Within DFT-r2SCAN, tetragonal YOCl (space group P4/nmm) (+1.12% shear strain between [001] and [100]) (remark: without LO-TO splitting) is found to have a top optical phonon of 524 cm-1. Al₂InN₃ (space group P6₃mc) (under +2.25% shear between [11̄00] and [0001]) was studied in HSE06@PBE, where its theoretical smallest direct gap equals 2.436 eV. Within revPBE, Ru₂B₃ (space group P6₃/mmc) is found to have a theoretical band gap of 0.0 eV. Within DFT-PBEsol, FeCdOS (space group R3m) (-0.5% strain applied along the [0001] axis) is found to have a mean transverse strain of 0.252 %. iron monosilicide (FeSi) (space group P2₁3) (in the RuSi lattice) was studied in RPBE, where its net moment equals 0.5 μB/atom. Experiment gives unstrained FeSi (phase not stated) a saturation moment per atom of 0.1 μB (5 K, disordered alloy, per Fe atom, magnetisation measurements). In₂ScY₃N₆ (space group Pmmm) was studied in PET-MAD-S 1.6 (machine-learned potential), where its energy of formation equals -1.3 eV/atom. LuYO₃ (space group P3m1) ((0001) plane strained biaxially by -3%) was studied in DFT-r2SCAN, where its volume equals 13 Å³/atom. Within DFT-r2SCAN, Mn₂Cs₃F₇ (space group I4/mmm) is found to have a net moment of 0.0 μB/atom. Within DFT-PBE, a sheet of MoReS4 (-1.6% biaxial strain in its plane) is found to have a density of states within about 0.2 eV of the Fermi level of 0.497 states/eV per atom, an energy relative to the unstrained cell of 4.797 meV/atom and a mean in-plane stress, positive in tension of -1.822 N/m. TaWGeSi3 (space group Amm2) was studied in PW91, where its density of states within about 0.2 eV of the Fermi level equals 0.254 states/eV per atom. Within DFT-r2SCAN, HfPdO₃ (space group R3̄) is found to have a volume of 13 Å³/atom. Within DFT-r2SCAN, Cs₆O₂BrI (space group P4/mmm) (remark: doubtful: it includes the strain energy of another functional's geometry) is found to have an energy of formation of -1.5 eV/atom. Within DFT-PBEsol, Nb₄Ta₂C₃ (space group C2/m) (ordered C2/m structure with 44% unlike-atom pairs) is found to have a density of states within about 0.2 eV of the Fermi level of 0.342 states/eV per atom and an energy relative to the C2/m order with 50% unlike pairs of -0.148 meV/atom. GaB2Al3P6 (space group P31m) (on the lattice of GaB2Al3As6) was studied in PBEsol+D3(BJ), where its theoretical band gap equals 0.9 eV. WZrN₂ (space group P3̄m1) was studied in DFT-PBEsol, where its volume equals 11 Å³/atom. CoMgO₂ (space group P3m1) was studied in r2SCAN+rVV10 (remark: not the ground state), where its net moment equals 0.8 μB/atom.